Calculated properties

| Crystal | Functional | Remark | Result |
|---|---|---|---|
| CH$_{2}$CHC(C)O* → CHCHC(C)O* + H* on Mo(321) | harmonic transition-state theory on RPBE//rev-vdW-DF2 | - | log10 k$_{f}$(200 °C) in s⁻¹ 7.8; log10 k$_{f}$(300 °C) in s⁻¹ 8.7; log10 k$_{f}$(400 °C) in s⁻¹ 9.3; log10 of the reverse rate constant in s⁻¹ at 300 °C, per site at unit coverages 5.4 |
| CH$_{3}$NC(CH$_{3}$)NCH* + O* → CH$_{3}$NC(CH$_{3}$)NC* + OH* step on the (0001) surface of Ru | harmonic transition-state theory on r2SCAN+rVV10//rev-vdW-DF2 | the same calculation in rev-vdW-DF2 missed its lab check on barriers | log₁₀(k$_{1}$/s⁻¹), forward step, per site with θ = 1 for each adsorbed reactant, T = 200 °C -4.6; log₁₀(k$_{1}$/s⁻¹), forward step, per site with θ = 1 for each adsorbed reactant, T = 300 °C -1.5; log₁₀(k$_{1}$/s⁻¹), forward step, per site with θ = 1 for each adsorbed reactant, T = 400 °C 0.8; log10 of the reverse rate constant in s⁻¹ at 300 °C, per site at unit coverages 3.5 |